| crystal | case | method | remark | result |
|---|---|---|---|---|
| the reaction HCOOH* → CHOH* + O* on Mo(321) precovered with 9.0 CO per nm² | 1.11 nm² cell | harmonic transition-state theory on r²SCAN+rVV10//rev-vdW-DF2 | the same calculation in rev-vdW-DF2 missed its lab check on clean surfaces' barriers; the layer has a lower arrangement that the search missed; the barrier may be too high, as the path starts above the reactants' lowest state; the layer rearranges into a higher form than its reference, and a lower one may exist; the search may have missed a lower arrangement of the layer; any barrier to entering the layer is left out | log10 of the reactive uptake coefficient at 300 °C, excluding site blocking by the layer -0.1 |
| surface reaction CH₃OH_ads → CH₂OH_ads + H_ads on Ru(0001) with 5.9 × 10¹⁴ cm⁻² of preadsorbed Cl | 1.02 nm² cell | harmonic transition-state theory on RPBE//rev-vdW-DF2 | any barrier to entering the layer is left out | log10 of the reactive uptake coefficient at 300 °C, excluding site blocking by the layer -12.0 |
| the reaction CH3CH2OH* → CH3CHOH* + H* on Rh(111) precovered with 2.5 Me-amd per nm² | 1.57 nm² cell, Me-amd: N,N'-dimethylacetamidinate | harmonic transition-state theory on r²SCAN+rVV10//rev-vdW-DF2 | the same calculation in rev-vdW-DF2 missed its lab check on clean surfaces' barriers; any barrier to entering the layer is left out; the slab's lower magnetic state isn't used | log10 of the reactive uptake coefficient at 300 °C, excluding site blocking by the layer -1.3 |
| the reaction AlH3(N(CH3)3)* → AlH3* + N(CH3)3* on Al/Ir-terminated IrAl(110) precovered with 2.9 PF3 per nm² | 1.02 nm² cell | harmonic transition-state theory on r²SCAN+rVV10//rev-vdW-DF2 | the same calculation in rev-vdW-DF2 missed its lab check on clean surfaces' barriers; only an estimate, as no saddle converged; may be too fast, as any rise to the separated fragments isn't counted | log10 of the reactive uptake coefficient at 300 °C, excluding site blocking by the layer 0.0 |
| reaction Ti(N(CH3)2)2Cl2* → Ti(N(CH3)2)Cl2* + N(CH3)2* on Al-terminated γ-TiAl(110) precovered with 5.8 C2H5 per nm² | 1.37 nm² cell | harmonic transition-state theory on RPBE//rev-vdW-DF2 | the surface itself rearranges; may include the slab's own magnetism; the layer rearranges into a higher form than its reference, and a lower one may exist; may include a further rebuilding of the surface; only an estimate, as no saddle converged; may be too fast, as any rise to the separated fragments isn't counted | log10 of the reactive uptake coefficient at 300 °C, excluding site blocking by the layer -49.5 |
| SiH₃N(CH₃)₂* → N(CH₃)₂* + SiH₃* step on Si-terminated TaSi₂(101̄2) already holding 7.9 CH₃* per nm² | 1.53 nm² cell | harmonic transition-state theory on optB88-vdW//rev-vdW-DF2 | the same calculation in rev-vdW-DF2 missed its lab check on clean surfaces' barriers; the layer has a lower arrangement that the search missed; the saddle has no imaginary mode on a rigid slab; the surface itself rearranges; the layer rearranges into a higher form than its reference, and a lower one may exist; may be too fast, as any rise to the separated fragments isn't counted | log10 of the reactive uptake coefficient at 300 °C, excluding site blocking by the layer -15.5 |
| reaction Al(CH3)2Cl* → Al(CH3)Cl* + CH3* on Al-terminated RuAl(100) precovered with 2.5 acac per nm² | 1.61 nm² cell, acac: acetylacetonate | harmonic transition-state theory on r²SCAN+rVV10//rev-vdW-DF2 | the same calculation in rev-vdW-DF2 missed its lab check on clean surfaces' barriers; the saddle has no imaginary mode on a rigid slab; any barrier to entering the layer is left out; may be too fast, as any rise to the separated fragments isn't counted | log10 of the reactive uptake coefficient at 300 °C, excluding site blocking by the layer 0.0 |
| elementary step Si₃H₈* → SiH₃SiHSiH₃* + H* on the Co/Si-terminated CoSi(100) surface precovered by 3.2 Me-amd nm⁻² | 1.56 nm² cell, Me-amd: N,N'-dimethylacetamidinate | harmonic transition-state theory on rev-vdW-DF2 | this method missed its lab check on clean surfaces' barriers; the layer has a lower arrangement that the search missed; the barrier may be far too high, as the path may not begin at the reactant's lowest pose | log10 of the reactive uptake coefficient at 300 °C, excluding site blocking by the layer -10.1 |
| the reaction NH3* → NH2* + H* on Ir(211) precovered with 1.6 (MeCp) per nm² | 1.82 nm² cell | harmonic transition-state theory on r²SCAN+rVV10//rev-vdW-DF2 | the same calculation in rev-vdW-DF2 missed its lab check on clean surfaces' barriers; any barrier to entering the layer is left out | log10 of the reactive uptake coefficient at 300 °C, excluding site blocking by the layer 0.0 |
| the reaction MoF6* → MoF5* + F* on Si-terminated tetragonal MoSi2(112) precovered with 6.5 Cl per nm² | 1.24 nm² cell | harmonic transition-state theory on RPBE//rev-vdW-DF2 | the surface itself rearranges; the layer rearranges into a higher form than its reference, and a lower one may exist; may include a further rebuilding of the surface; any barrier to entering the layer is left out; may be too fast, as any rise to the separated fragments isn't counted | log10 of the reactive uptake coefficient at 300 °C, excluding site blocking by the layer -5.8 |
| reaction Co(EtCp)2* → Co(cyclo[C(CHCH3)CHCHCHCH])(EtCp)* + H* on Si-terminated CoSi2(111) precovered with 8.1 H per nm² | 1.49 nm² cell | harmonic transition-state theory on optB88-vdW//rev-vdW-DF2 | the same calculation in rev-vdW-DF2 missed its lab check on clean surfaces' barriers; the layer has a lower arrangement that the search missed; any barrier to entering the layer is left out; may be too fast, as any rise to the separated fragments isn't counted | log10 of the reactive uptake coefficient at 300 °C, excluding site blocking by the layer -3.1 |
| HCl* decomposition into Cl* + H* on aluminum/cobalt-terminated CoAl(110) with 7.7 Cl per nm² already adsorbed | 0.91 nm² cell | harmonic transition-state theory on rev-vdW-DF2 | this method missed its lab check on clean surfaces' barriers; any barrier to entering the layer is left out; the saddle is mainly another motion than the bond's breaking | log10 of the reactive uptake coefficient at 300 °C, excluding site blocking by the layer -2.8 |
| the reaction NiCl2* → NiCl* + Cl* on Ni/Si-terminated NiSi(111) precovered with 6.9 Cl per nm² | 1.16 nm² cell | harmonic transition-state theory on optB88-vdW//rev-vdW-DF2 | the same calculation in rev-vdW-DF2 missed its lab check on clean surfaces' barriers; the saddle has no imaginary mode on a rigid slab; the layer rearranges into a higher form than its reference, and a lower one may exist | log10 of the reactive uptake coefficient at 300 °C, excluding site blocking by the layer 0.0 |
| reaction SiH3CH3* → CH3* + SiH3* on Si-terminated PtSi(011) (axes b < a < c) precovered with 4.4 PF3 per nm² | 1.58 nm² cell | harmonic transition-state theory on RPBE//rev-vdW-DF2 | counts from the reactant's rearranged layer; the search may have missed a lower arrangement of the layer | log10 of the reactive uptake coefficient at 300 °C, excluding site blocking by the layer -21.8 |
| the reaction Si3H8* → SiH3SiHSiH3* + H* on Si-terminated tetragonal WSi2(112) precovered with 6.4 Br per nm² | 1.24 nm² cell | harmonic transition-state theory on rev-vdW-DF2 | this method missed its lab check on clean surfaces' barriers; the layer has a lower arrangement that the search missed; the surface itself rearranges; the layer rearranges into a higher form than its reference, and a lower one may exist | log10 of the reactive uptake coefficient at 300 °C, excluding site blocking by the layer -10.5 |
| decomposition of SiH₃Cl* into SiH₃* and Cl* over Si-terminated C54 TiSi₂(111) with CH₃ preadsorbed at 10.3 × 10¹⁴ cm⁻² | 1.36 nm² cell | harmonic transition-state theory on RPBE//rev-vdW-DF2 | the layer has a lower arrangement that the search missed; the surface itself rearranges; counts from the reactant's rearranged layer; the top may be too high, as its layer is in a higher form than the reactant's; may include a further rebuilding of the surface; the barrier may be too low, as DFT didn't follow the whole path | log10 of the reactive uptake coefficient at 300 °C, excluding site blocking by the layer -36.1 |
| HCl* decomposition into Cl* + H* on aluminum/rhodium-terminated RhAl(110) with 6.9 Cl per nm² already adsorbed | 1.01 nm² cell | harmonic transition-state theory on optB88-vdW//rev-vdW-DF2 | the same calculation in rev-vdW-DF2 missed its lab check on clean surfaces' barriers; any barrier to entering the layer is left out | log10 of the reactive uptake coefficient at 300 °C, excluding site blocking by the layer -1.3 |
| reaction IrCl(CO)3* → IrCl(CO)2* + CO* on Si-terminated IrSi(011) (axes b < a < c) precovered with 7.6 I per nm² | 1.57 nm² cell | harmonic transition-state theory on RPBE//rev-vdW-DF2 | no saddle was found on the path; may be too fast, as any rise to the separated fragments isn't counted | log10 of the reactive uptake coefficient at 300 °C, excluding site blocking by the layer -11.2 |
| the reaction Si3H8* → SiH3SiHSiH3* + H* on Si-terminated Mo3Si(110) precovered with 5.9 I per nm² | 1.35 nm² cell | harmonic transition-state theory on RPBE//rev-vdW-DF2 | the layer rearranges into a higher form than its reference, and a lower one may exist | log10 of the reactive uptake coefficient at 300 °C, excluding site blocking by the layer -26.7 |
| reaction Ni(CO)4* → Ni(CO)3* + CO* on Ni-terminated δ-Ni2Si(100) (axes b < a < c) precovered with 3.8 CO per nm² | 1.05 nm² cell | harmonic transition-state theory on r²SCAN+rVV10//rev-vdW-DF2 | the same calculation in rev-vdW-DF2 missed its lab check on clean surfaces' barriers; the layer rearranges into a higher form than its reference, and a lower one may exist; only an estimate, as no saddle converged; may be too fast, as any rise to the separated fragments isn't counted | log10 of the reactive uptake coefficient at 300 °C, excluding site blocking by the layer 0.0 |
| reaction ScCp2Cl* → Sc(cyclo[CCHCHCHCH])CpCl* + H* on Al/Sc-terminated Al3Sc(111) precovered with 10.3 Sc per nm² | 2.03 nm² cell | harmonic transition-state theory on RPBE//rev-vdW-DF2 | the surface itself rearranges; may be too fast, as any rise to the separated fragments isn't counted | log10 of the reaction probability per gas-surface collision at 300 °C 0.0 |
| reaction Cu(Me-amd)* → Cu* + Me-amd* on Al-terminated θ-CuAl2(001) precovered with 15.7 Al per nm² | 1.46 nm² cell, Me-amd: N,N'-dimethylacetamidinate | harmonic transition-state theory on RPBE//rev-vdW-DF2 | may be too fast, as any rise to the separated fragments isn't counted | log10 of the reaction probability per gas-surface collision at 300 °C 0.0 |
| the reaction SiH2Cl2* → SiH2Cl* + Cl* on Ru/Si-terminated CsCl-type RuSi(110) precovered with 12.3 O per nm² | 0.97 nm² cell | harmonic transition-state theory on optB88-vdW//rev-vdW-DF2 | the same calculation in rev-vdW-DF2 missed its lab check on clean surfaces' barriers; the layer has a lower arrangement that the search missed; the surface itself rearranges; the layer rearranges into a higher form than its reference, and a lower one may exist; the search may have missed a lower arrangement of the layer; may include a further rebuilding of the surface; only an estimate, as no saddle converged | log10 of the reactive uptake coefficient at 300 °C, excluding site blocking by the layer -18.4 |